Computed values

- gaseous Zr2(NMe2)8 in the saturated vapor over solid Zr2(NMe2)8, molecular crystal, space group C2/c, 2 formula units per primitive cell, hypothetical packing copied from the Hf analogue: r2SCAN-D4//rev-vdW-DF2 (remark: the same calculation in rev-vdW-DF2 missed its lab check on differences between like compounds; melting and decomposition are ignored; this method overstates metal-organics' vapor pressures, on average over tenfold; a very soft mode may overstate the entropy and pressure) mole fraction at the temperature giving a vapor pressure of 1 Torr 2.5e-09
- Ni adatom on a freestanding InSe monolayer: HSE (remark: the same atoms are lower as another defect; such values missed their lab check) (+/0) thermodynamic transition level above the valence band edge 1.68 eV, (+/0) thermodynamic transition level below the conduction band edge 0.59 eV, CTL (+1/0) w.r.t. vacuum -4.75 eV, (0/−) thermodynamic transition level above the valence band edge 2.02 eV, (0/−) thermodynamic transition level below the conduction band edge 0.25 eV, CTL (0/-1) w.r.t. vacuum -4.41 eV
- gas-phase reaction SiH3CH3 → CH4 + SiH2: ωB97M-V//PBE0-D3(BJ) (remark: not checked against measurements) molar enthalpy of reaction at 298 K 218.6 kJ/mol
- α-quartz SiO2 [P3221], Mg on Si's site next to Sn on Si's site, net spin 0 μB at charge 0 and 1 μB at charge -1: r²SCAN (remark: it has rearranged away from the named sites; this method missed its lab check) (0/−) thermodynamic transition level above the valence band edge 2.14 eV, (0/−) thermodynamic transition level below the conduction band edge 4.47 eV
- monoclinic gallium(III) oxide, C_{Ga}, at the 4i position with 4 O nearest neighbours, average bond length 1.85 Å, under the growth conditions giving the lowest formation energy, Δμ(C) = 0 eV, Δμ(Ga) = -2.15 eV vs. the elemental references: r2SCAN with HSE06 band edges (remark: not checked against measurements) ΔE_f(q = +1) with the Fermi energy at the VBM -1.07 eV, ΔE_f(q = -1) with the Fermi energy at the VBM 7.94 eV, defect formation energy with E_F halfway between the VBM and CBM 1.03 eV
- H/Ru(0001) (1 ML, fcc hollow), N atom (in C6H19N2Si, which has no bond to the surface; bonded to 2 C and Si) of reacted SiMe2(NMe2)2 (turned into C6H19N2Si (with H from the slab, with no bond to the surface)), adsorbed at a surface density of 0.99 × 10¹⁴ per cm²: PBEsol ΔSCF on r2SCAN+rVV10 geometries (remark: not checked against measurements; other products may be lower; the hole is probably overscreened in this small cell; a charge-transfer final state, so the main line may lie higher) N 1s CLS (reference: N bonded to 2 C and Si in gaseous BDMADMS, adsorbate-free surface WF added) 1.60 eV
- suspended 8-cation-layer-thick TiO2 membrane cut parallel to the (100) plane of anatase (I41/amd), 2×1 in-plane cell, uptake of 2 H2O per face per 72 Å²: r2SCAN+rVV10 (remark: not checked against measurements; sensitive to the arrangement of H) abs(E_vac(top face) − E_vac(bottom face)) 0.01 eV, Δ(E_vac − E_VBM) relative to the bare film (bulk VBM, mean of the two faces) -0.36 eV
- amorphous InGaO_x (In/Ga = 1/1), O atom (neighbours Ga at 1.88 Å (which has 4 O), Ga at 1.93 Å (5 O), Ga at 1.98 Å (5 O)), quenched structure 2, no defects, broadening of 1 eV, energy axis shifted so the ZnO peak matches experiment: r2SCAN with a full core hole (remark: not checked against measurements; a learned potential made the glass) peak absorption cross section at the oxygen K edge (1st peak out of 2) 1.21 Mb, σ_abs at O K-edge peak 2 of 2 1.04 Mb
- gallium(III) nitride, Fe_{i}, charge +1, spin 3/2, about C3v symmetry, nucleus: Ga with 4 N at 1.92 to 2.01 Å and 1 Fe at 2.53 Å, 2.53 Å from the atom with the most spin, mean of 3 alike: PBEsol on HSE06 geometries N↑ − N↓ in the atom's Voronoi cell 0.001 electrons
- vacancy-compensated Mg-doped Pca2₁ HfO2, Mg on 6.25% of cation sites and vacancies on 3.12% of O sites, (001) film, biaxial strain ε = 0%, one quasi-random cation arrangement in a Hf30Mg2O62 cell: r2SCAN+rVV10 mean Born effective charge on Mg atoms 2.26 e, mean Born effective charge on Hf atoms 5.14 e, mean Born effective charge on O atoms -2.56 e
- α-aluminum oxide [No. 167], Cl_{O}–V_{Al}, charge -1, spin 1/2, about C1 symmetry, nucleus: O with 4 Al at 1.85 to 2.08 Å, 2.31 Å from the atom with the most spin: r2SCAN on HSE06 geometries e²qQ/h for ¹⁷O 3.03 MHz, N↑ − N↓ in the atom's Voronoi cell 0.119 electrons
- orthorhombic disilicon dinitride oxide [No. 36], V_{O}–V_{Si}, charge 0, spin 1, about C1 symmetry, nucleus: N with 2 Si at 1.65 to 1.66 Å, 3.04 Å from the atom with the most spin: r2SCAN on HSE06 geometries (remark: the ground state is unsure; in a test radical the isotropic part was over 25% off the all-electron value) isotropic hyperfine parameter A_iso of ¹⁴N 30.9 MHz, dipolar hyperfine coupling T of ¹⁴N (A∥ = A_iso + 2T) 5.48 MHz
- clean Si(001) 2×1, reaction Sn (adatom) + Si (top layer) → Sn (top layer) + Si (adatom) (an adatom's exchange into the top layer), in-plane supercell area 2.36 nm²: RPBE//r2SCAN+rVV10 (remark: not checked against measurements; a bare dimer is flat rather than buckled in some state) energy change of the reaction 0.26 eV
- substitutional H on an O site (H_O) in amorphous InGaZnO4 quenched at 270 K/ps, charge state 0, H bonded to two Zn atoms (1.63 and 1.68 Å), closest O 2.56 Å away from H: r²SCAN (remark: a learned potential made the glass) H Bader charge -0.44 e
- gas-phase reaction Ti(OMe)3(OtBu) → Ti(OH)(OMe)3 + Me2C=CH2: CCSD(T)//PBE0-D3(BJ) (remark: not checked against measurements) reaction enthalpy change, ΔH_rxn (298 K) 77.8 kJ/mol
- monoclinic (P21/c) Hf0.5Zr0.5O2 with Ga on 12.5% of the cation sites and compensating vacancies on 3.12% of the O sites, clamped to the polar phase's (001) plane at 0% biaxial strain, in its own lowest orientation, one quasi-random Hf14Zr14Ga4O62 cell: r2SCAN+rVV10 effective coordination number (ECN) of Ga 5.1, mean interatomic distance from Ga to its bonded neighbors 1.962 angstrom, effective coordination number (ECN) of Hf 6.6, mean interatomic distance from Hf to its bonded neighbors 2.121 angstrom, effective coordination number (ECN) of Zr 6.4, mean interatomic distance from Zr to its bonded neighbors 2.128 angstrom
- CH3CH(CH3)NC(CH3)O(ads) on Co(0001): rev-vdW-DF2 (remark: this method missed its lab check) formation energy w.r.t. CH4(g) + H2O(g) + NH3(g) + H2(g) 3.26 eV
- clean Ru(0001) vs. amorphous SiO2 with 4.1 OH/nm², initial uptake of tricarbonyl(trimethylenemethane)ruthenium after the inhibitor thiophene (100 Pa; a full layer wherever it stays), under 10 Pa of precursor: transition-state theory on optB88-vdW//r2SCAN+rVV10 (no better than guessing on published processes) (remark: r2SCAN+rVV10 missed its lab check on sticking probabilities; first steps on ideal surfaces, not a film's selectivity; one patch of a glass that a learned potential made; the limits are for a further step that takes 1 s or no time; the reference surface relaxed to a lower form; the slab has a lower form; this approach missed its lab check on selectivity; uptake on Ru(0001) may be too high) lower estimate of log10 of the relative uptake rate, Ru(0001) vs. SiO2, at T = 250 °C 0.5, lower estimate of log10 of the relative uptake rate, Ru(0001) vs. SiO2, at T = 350 °C -1.0, maximum log10 ratio of uptake rates, Ru(0001) over SiO2, at 250 °C (upper bound) 2.7, maximum log10 ratio of uptake rates, Ru(0001) over SiO2, at 350 °C (upper bound) 4.5
- Si(100)-(2×1) with every dimer capped by one OH and one H, the OH groups aligned on one side of the row, N atom (in C12H33HfN4; bonded to H, 2 C and Hf) of reacted Hf(NEtMe)4 (turned into C12H33HfN4 (with H from the slab, on O)), adsorbed at a surface density of 0.42 × 10¹⁴ per cm²: r2SCAN ΔSCF on r2SCAN+rVV10 geometries (remark: its lab check passed, but had no case like this; other products may be lower) nitrogen 1s ionisation energy referred to the adsorbate-free surface's vacuum level after calibration against a single measured line 404.40 eV
- MoOCl3 adsorbed on Si-terminated Mo3Si(110): r2SCAN+rVV10//rev-vdW-DF2 (remark: the same calculation in rev-vdW-DF2 missed its lab check) energy of adsorption (negative = exothermic) -3.25 eV, energy of formation from Mo(s), HCl(g), H2O(g) and H2(g) -3.72 eV
- CH on Te's site in free-standing monolayer 2H-MoTe2: rev-vdW-DF2 thermodynamically stable charge state with the Fermi level at mid-gap -1 e
- monoclinic hafnia, Zr_{Hf}–V_{O}, charge +2, on the O site with 3 Hf at 2.04 to 2.14 Å, atom: O with 2 Hf at 2.03 to 2.15 Å and 1 Zr at 2.12 Å, 2.1 Å from the defect: r²SCAN ground-state q_Bader(O) -1.32 e, Δq_Bader(O) relative to the pristine bulk -0.03 e
- amorphous In-Ga-Zn-O (In:Ga:Zn = 2:1:3), In atom (with a share of the trapped electrons; neighbours O at 2.16, 2.23, 2.27, 2.31 and 2.44 Å; nearest metal Zn at 2.71 Å; 1.89 Å from the defect) at an O vacancy (charge 0; the missing O was bonded to 2 In and 1 Zn; nearest metals Zn at 1.7 Å, In at 1.9 Å, In at 2.1 Å, In at 3.3 Å and Zn at 3.5 Å): r²SCAN (remark: such values missed their lab check, which had only other elements; a learned potential made the glass; it may ionize in a larger cell) ¹¹⁵In C_Q 229 MHz, quadrupolar asymmetry 0.74
- the gas-phase dissociative ionization e⁻ + GaHMeCl → GaMeCl⁺ + H + 2 e⁻: B2GP-PLYP-D3(BJ)//ωB97X-D3(BJ) (remark: not checked against measurements) thermodynamic energy threshold E_thr at 0 K 10.18 eV